DFT results

LDA gives Li2MnCl4 [I-42m, #121] (remark: doubtful) a me* of 3.98 mₑ.
Experimentally, unstrained SnS (orthorhombic, Pnma) has an electron mass of 0.45 m_e (density-of-states). optB88-vdW predicts that beta-SnS [Cmcm] (-1% biaxial strain in the (010) plane) (remark: doubtful: the gap is so narrow that the bands may be inverted) has a me* of 0.22 mₑ.
WC gives CuGaSTe [Cc, #9] a me* of 0.07 mₑ.
rev-vdW-DF2 gives elemental nitrogen (N) [P-1, #2] a me* of 1.37 mₑ.